DFT results

Within r2SCAN meta-GGA, Ti5N2 in C2/c is found to have a formation enthalpy of -1.23 eV atom⁻¹.